{"compound": "the gas-phase protolysis ScCp2Cl + CH3CH2OH → Sc(CH3CH2O)Cp2 + HCl", "method": "ωB97X-D3(BJ)", "Sc-O distance (new bond in the first product) [Å]": 1.90, "Sc-O Mayer bond order (new bond in the first product)": 0.92, "Hirshfeld charge on the Sc in the first product [e]": 0.49, "H-Cl distance (new bond in the second product) [Å]": 1.28, "H-Cl Mayer bond order (new bond in the second product)": 0.99}
{"compound": "clean Cu(111) surface", "system": "Nb atom (bonded to 5 F, and to Cu of the surface) of intact adsorbed NbF5, adsorbed at a surface density of 1.14 × 10¹⁴ per cm²", "method": "r²SCAN on r²SCAN+rVV10 geometries", "Bader charge of Nb (ground state) [e]": 2.94, "Bader charge of Nb (with the core hole, counting its charge) [e]": 2.57, "adsorbate's gain of Bader electrons with the core hole (which overstates the charge transfer)": 1.17}
{"compound": "an O vacancy with added NH near the interface of amorphous HfO2 on amorphous SiO2", "system": "1.2 Å into the amorphous HfO2 from interface 1", "method": "DFT-HSE06", "remark": "one site in one model; a metastable level; the passivant doesn't stay bonded at the defect; includes a wider rearrangement of the stack; this method missed its lab check", "transition level above valence band of amorphous HfO2 (+3/+2) [eV]": 2.20}
{"compound": "amorphous Si3N4 with 4.3 NH2 and 4.3 NH per nm²", "system": "N atom (in a molecule with no bond to the surface; bonded to H and 2 Si) of intact adsorbed SiMe3(NHSiMe3), coverage 0.86 per nm²", "method": "r²SCAN ΔSCF on r²SCAN+rVV10 geometries", "remark": "not checked against measurements; one small patch, and a learned potential made the glass; the surface is metastable, as it has a lower form", "core-level N 1s binding-energy shift (relative to N bonded to H and 2 Si in gaseous SiMe3(NHSiMe3)) [eV]": -1.65, "initial-state part of the N 1s shift (relative to N bonded to H and 2 Si in gaseous SiMe3(NHSiMe3)) [eV]": -0.58, "final-state (screening) part of the N 1s shift (relative to N bonded to H and 2 Si in gaseous SiMe3(NHSiMe3)) [eV]": -1.07}
{"compound": "alpha-cristobalite SiO2 (101) (chlorine coverage: 4.9 atoms/nm²)", "system": "recoil ejection of Si from the surface, Si bonded to 4 O atoms of the slab and 3.37 Å lower than the highest atom, initial velocity along the outward normal, 1.63 nm² supercell, T = 0 K", "method": "RPBE on r²SCAN geometries", "remark": "not checked against measurements", "frozen-atom removal energy (to take neutral Si far away with every atom frozen) [eV]": 19.86}
{"compound": "AlH3(N(CH3)3) adsorbed on Al/Co-terminated CoAl(110) precovered with 17.6 Co per nm²", "system": "simulation cell of 0.91 nm² in the surface plane", "method": "rev-vdW-DF2", "remark": "this method missed its lab check on clean surfaces; an adsorbed state may be short-lived; it may split as it lands", "adsorption energy (negative if bound) [eV]": -2.93, "change in adsorption energy from the clean surface (positive if weaker) [eV]": 0.51}
{"compound": "a-GaZnO (Ga:Zn = 1:5)", "system": "Ga atom (bonded to 4 O; 3.98 Å from the defect) at interstitial H (charge +1; as a hydroxyl; nearest metals Zn at 2.4 Å, Zn at 2.5 Å, Zn at 2.5 Å, Zn at 2.6 Å and Zn at 2.6 Å)", "method": "DFT-r2SCAN", "remark": "not checked against measurements; a learned potential made the glass; without the cell's charged background, about 0.2 eV higher per unit of positive charge; with the core hole its sign may differ", "initial-state Ga 1s binding-energy shift (relative to its element's mean in the defect-free film) [eV]": -0.38, "initial-state Ga 1s binding-energy shift (relative to the same atom without the defect) [eV]": 0.12}
{"compound": "Ge(100)-(2×1):H,OH with one of each on every dimer and all OH along the same edge of the row", "system": "N atom (in C8H25HfN4; bonded to H, 2 C and Hf) of reacted Hf(NMe2)4 (turned into C8H26HfN4O (with H2O from the slab, on Ge and O)), adsorbed at a surface density of 0.78 × 10¹⁴ per cm²", "method": "r²SCAN ΔSCF on r²SCAN+rVV10 geometries", "remark": "its lab check passed, but had no case like this; other products may be lower", "core-level N 1s binding energy (from the vacuum level of the adsorbate-free surface, calibrated to one measured line) [eV]": 404.60}